Simulation summary

Crystal & Symmetry & System & Theory & Remark & Result & experimental value \\
\hline
MgCd5S3Se3 & Pm & - & HSEsol & - & computed direct gap E$_g$,dir 1.930 eV & - \\
C14 HfAl$_2$ & P6$_3$/mmc & +1.6% biaxial strain in the (0001) plane & DFT-PBEsol & - & relative change in the (0001) interplanar spacing -0.847 % & - \\
orthorhombic In$_2$Al$_2$AsSb$_3$ & Imm2 & at 0.5 GPa & DFT-r2SCAN & - & volume 24.8 Å³ per atom & - \\
CsCl-type CoFe & - & - & AM05 & - & net magnetization 2.24 μ_B/atom & saturation moment per atom 2.42 μB (ordered alloy) \\
rhombohedral Zr$_6$CN$_3$ & R3 & -3% biaxial strain in the (0001) plane & PET-MAD-S 1.6 (machine-learned potential) & - & strain energy E$_s$ 30.92 meV per atom; mean in-plane stress σ$_∥$ (positive = tensile) -11.73 GPa & - \\
trigonal Al$_3$Sb$_2$As & P3m1 & - & DFT-PBEsol & doubtful: the gap is so narrow that the bands may be inverted & hole effective mass (harmonic mean over directions) 0.155 m₀ & - \\
CoNi2Cu2 & R3m & -1% biaxial strain in the (0001) plane & DFT-PBEsol & - & net magnetization 0.43 μ_B/atom & - \\
trigonal ditungsten nitride & P-31m & - & DFT-PBEsol & - & volumetric mass density 17.43 g/cm^3; average nearest-neighbour interatomic distance 2.064 Å; lattice parameter a 5.129 Å; length of lattice vector c 4.789 Å; mean W-site bond distance (CN = 3) 2.088 Å & W2N (cubic, Fm-3m): density 17.8 g/cm³ (298 K) \\
tetragonal NaBiSn$_2$O$_6$ & P4mm & on the lattice of NaBiTi2O6 & DFT-r2SCAN & doubtful: it relaxed to a cell whose proportions differ from the given one's by over 8% & computed direct gap E$_g$,dir 3.599 eV & - \\
Ge2Y2Te5 & P-3m1 & - & rVV10 & - & minimum optical phonon frequency ω$_{min}$ at the Γ point (imaginary modes negative) -44.46 cm-1 & - \\
CoPtPdZn & Pmm2 & +2% biaxial strain in the (100) plane & SevenNet-l3i5 (machine-learned potential) & - & strain energy E$_s$ 7.659 meV per atom; mean in-plane stress σ$_∥$ (positive = tensile) 4.243 GPa & - \\
trigonal Ga$_3$NPAs & P3m1 & - & DFT-PBE & doubtful: it includes the strain energy of another functional's geometry & enthalpy of formation -0.15 eV/atom & - \\
monoclinic PtReTe$_4$ & P2/m & - & rev-vdW-DF2 & - & density of electronic states g(E) within roughly 0.2 eV on either side of the Fermi level 0.670 states/eV per atom; spin polarisation near the Fermi level 9.59 %; largest atomic spin magnetic moment 0.569 μ_B & - \\
monoclinic CoPt$_3$Si$_4$ & Pm & - & PET-OMat-S (machine-learned potential) & - & VRH shear modulus G 75.18 GPa; polycrystalline Young's modulus (Hill) 198.1 GPa; isotropic Poisson ratio (VRH) 0.318; longitudinal wave speed c$_L$ in a polycrystal 5.077 km/s; v$_t$ (polycrystal) 2.624 km/s; Debye temperature (elastic) 359.6 K & - \\
orthorhombic HfZrN & Cmmm & -1.2% biaxial strain in the (100) plane & SevenNet-l3i5 (machine-learned potential) & - & strain energy E$_s$ 4.493 meV per atom; mean in-plane stress σ$_∥$ (positive = tensile) -3.799 GPa & - \\
indium(I) iodide & - & 2D slab & DFT (LDA) & without LO-TO splitting & top zone-centre optical mode 110 cm-1 & - \\